Q: What does r2SCAN give for the (100) face of rhodium indium gallium telluride (Rh3In5GaTe) [Fmm2]?
A: The r2SCAN molecular adsorption energy of CO2 is -0.26 eV.

Q: What does r2SCAN give for the (001) surface of Mg2Cr8Ir4Pd9Ag [P4/mmm]?
A: The r2SCAN molecular adsorption energy of CO2 is -0.85 eV.